Simulation summary

With rev-vdW-DF2//r2SCAN+rVV10, we obtain for the reaction GeH4(g) + Cl* → H* + GeH3Cl(g) (exchange with a surface group; the two bonds swap partners) at a surface Si atom on Cl-passivated Si(001)-(2×1) with −3.0% biaxial in-plane strain (surface supercell of 2.22 nm²) (remark: not checked against measurements; includes a rearrangement after desorption) a desorption energy of the gaseous product of -0.27 eV.